compound, symmetry, system, functional, electron affinity [eV]
SrRh2F11, I4/mcm, "(110) surface, ending in 4 F over Rh2F3 (out of Rh2F4) and 4 F, from the bulk band edges", HSE06, 8.60